DFT results

HSE06 run on Mg4LaGa3 [P4/mmm] finished: density of electronic states g(E) within roughly 0.2 eV on either side of the Fermi level = 0.312 states/eV per atom
AM05 run on Al₃C [R-3m] finished: density of electronic states g(E) within roughly 0.2 eV on either side of the Fermi level = 0.238 states/eV per atom, Fermi-surface average of vF = 8.870 10⁵ m/s, Drude plasma energy ħω_p averaged over directions = 6.736 eV, intraband plasma frequency ωp (E ∥ ab) = 7.300 eV, c-axis unscreened plasma energy = 5.435 eV, directionally averaged resistivity–mean free path product = 11.32 10⁻¹⁶ Ω m²
PBEsol run on Hf₃SiC [Pm-3m] finished: density of electronic states g(E) within roughly 0.2 eV on either side of the Fermi level = 0.702 states/eV per atom
LDA run on BaAg3Pb [I4mm] finished: density of electronic states g(E) within roughly 0.2 eV on either side of the Fermi level = 0.472 states/eV per atom
PBEsol+SOC run on Fe₂Pt [Fd-3m] finished: density of electronic states g(E) within roughly 0.2 eV on either side of the Fermi level = 0.772 states/eV per atom, largest local magnetic moment (spin contribution) = 2.251 Bohr magnetons, largest orbital moment magnitude on any atom = 0.058 Bohr magnetons
HSE06 run on TiRuWN₃ [P-6] finished: density of electronic states g(E) within roughly 0.2 eV on either side of the Fermi level = 0.352 states/eV per atom
HSEsol run on NiAu₃ [I4/mmm] finished: density of electronic states g(E) within roughly 0.2 eV on either side of the Fermi level = 0.342 states/eV per atom
HSE06 run on Hf₄CN [Cmmm] finished: density of electronic states g(E) within roughly 0.2 eV on either side of the Fermi level = 0.321 states/eV per atom, Hill-averaged shear modulus GH = 117.2 GPa, VRH Young's modulus = 293.2 GPa, Poisson's ratio (Voigt–Reuss–Hill average) = 0.251, aggregate compressional wave velocity VP = 5.222 km/s, transverse elastic wave velocity in the polycrystal = 3.011 km/s
LAK run on PtAl [Pm-3m], on the lattice of PtCu finished: density of electronic states g(E) within roughly 0.2 eV on either side of the Fermi level = 0.304 states/eV per atom, Fermi-surface average of vF = 10.88 10⁵ m/s
LDA run on TiCuAl2 [P4/mmm] finished: density of electronic states g(E) within roughly 0.2 eV on either side of the Fermi level = 0.449 states/eV per atom, Fermi-surface average of vF = 4.643 10⁵ m/s
PBEsol run on TiNi₂ [Cmcm], [010] axis strained uniaxially by +2% (remark: doubtful: the average over energy may be far from the value at the Fermi level itself, and can even change the other way) finished: density of electronic states g(E) within roughly 0.2 eV on either side of the Fermi level = 0.890 states/eV per atom
r2SCAN run on Mn₃Co₄Ge [I4/mmm], +1.6% (100) biaxial strain, out-of-plane dimension fixed finished: density of electronic states g(E) within roughly 0.2 eV on either side of the Fermi level = 0.659 states/eV per atom, spin polarization near the Fermi level = 67.95 %, largest local magnetic moment (spin contribution) = 3.207 Bohr magnetons, strain energy = 8.670 meV atom⁻¹, mean biaxial stress (tension positive) = 7.084 GPa